elemental ruthenium (space group P6₃/mmc), Cu_Ru, supercell size: 96 sites by r²SCAN → intermediate principal component of the force-dipole tensor -2.9 eV, maximum principal value of the elastic dipole Pij -1.6 eV